First-principles data

Formula; Symmetry; Case; Method; Remark; Result; observed
Na2Te; -; (110) surface slab, ≈8 Å thick, Na → Li substitution at the outermost Na sites; HSE06@PBE; -; ionisation energy 5.5 eV; -
HfTiZr2Si4O16; C2, monoclinic; neutral oxygen vacancy (site 3 of 8), periodic cell with 24 atoms; PBE0; doubtful; computed largest eigenvalue gap in the neighborhood of the Fermi level 2.702 eV; -
Si2GeC; P-4m2; -; PET-OMat-S (machine-learned potential); -; atomic volume 15 Å³/atom; -
GeSi3O8; Pmmm, orthorhombic; gallium on the silicon site (site 2 of 3), 1 of 12 replaced; SevenNet-0 (machine-learned potential); -; substitution energy E_sub 3.8 eV; -
orthorhombic WTe2; -; -; rev-vdW-DF2; -; atomic volume 26 Å³/atom; -
MoGeSi; I4mm; (110) surface, 4.6 Å film; DFT-PBEsol; -; E_vac − EF 4.3 eV; -
SrFe2As2; I4/mmm, tetragonal; -; DFT-PBE; doubtful; DOS near EF (about ±0.4 eV) 0.774 states/eV per atom; -
baddeleyite-type NbNO; P21/c; -; SevenNet-l3i5 (machine-learned potential); -; E_form -1.7 eV/atom; -
WSSe; -; bromine on the sulfur site in a sheet, 1 of 12 replaced; revTPSS; doubtful; E_vac − EF 3.9 eV; -
AgCrS2(11-20) surface; R3m, rhombohedral; t_film = 7.1 Å; DFT-r2SCAN; doubtful: it includes the strain energy of another functional's geometry; surface energy per unit area 0.7 J/m2; -
Sc3InN4; Pm-3m; -; PET-OMat-S (machine-learned potential); -; atomic volume 12 Å³/atom; -
Sb2Te3; R-3m, rhombohedral; two-dimensional structure, layer count 3; PBEsol+D3(BJ); -; ionisation energy 4.5 eV; -
w-AlN(11-20) surface; -; t_film = 7.8 Å; PBE+D3; -; ionisation energy 5.6 eV; AlN (P63mc): ionisation energy = 9.5 eV (air-exposed epitaxial film, unchanged after sputter and anneal, synchrotron ARUPS)
CoCu(11-20) surface; R-3m, rhombohedral; t_film = 7.4 Å; DFT-PBEsol; -; net spin moment 0.8 μ_B/atom; -
MgCd3S2Se2; Cm; -; DFT-PBEsol; -; "reciprocal of the direction-averaged inverse hole effective mass 0.269 m_0; modulus of rigidity (Hill average) 16.17 GPa; modulus of elasticity (Hill average) 44.16 GPa"; -
V2TaMoC4(010) surface; C2/m, monoclinic; t_film = 6.0 Å; DFT-PBEsol; -; DOS near EF (about ±0.2 eV) 0.683 states/eV per atom; -
normal spinel Mg2SnO4; Fd-3m; -; DFT-PBEsol; -; "modulus of rigidity (Hill average) 66.70 GPa; modulus of elasticity (Hill average) 174.5 GPa; elastic tensor component C11 202.6 GPa; elastic tensor component C12 126.5 GPa; elastic tensor component C44 97.05 GPa; ν_VRH 0.308"; -
MgScAlO4; R3m, rhombohedral; zinc on the aluminum site, 1 of 4 replaced; PET-OMat-S (machine-learned potential); -; substitution energy E_sub 5.4 eV; -
CuPt-ordered InAlP2; R3m, rhombohedral; -; PBE+D3(BJ); -; elastic tensor component C44 33.36 GPa; -
B20 RuGe(001) surface; P213, cubic; t_film = 4.8 Å; DFT (LDA); -; "avg. NN distance rNN 2.372 Å; film thickness (nucleus to nucleus) 3.026 Å; shortest nearest-neighbor distance 2.371 Å"; -
alpha-MoSi2(001) surface; -; t_film = 7.8 Å; DFT-PBE; -; E_vac − EF 4.4 eV; MoSi2 (I4/mmm): work function = 4.73 eV
PtS2; P-3m1; sheet, 3 layers; PBE+D3(BJ); -; ionisation energy 5.4 eV; -
Cd2Zn2Se3Te; Cm, monoclinic; -; Stillinger-Weber (force field); -; "modulus of rigidity (Hill average) 28.88 GPa; modulus of elasticity (Hill average) 74.70 GPa; ν_VRH 0.293; polycrystalline longitudinal sound velocity 4.186 km s⁻¹; transverse sound velocity vt of the polycrystalline aggregate 2.264 km s⁻¹; Debye characteristic temperature from elastic data 252.2 K"; -
Al4As3P; P-43m, cubic; -; GW (G₀W₀@PBE); -; computed electronic band gap 1.9 eV; -